With SG4, we obtain for strontium hexafluoroplumbate(IV) (SrPbF6) [R-3] (at the lattice parameters of SrSnF6) a theoretical VBM–CBM gap of 3.86 eV.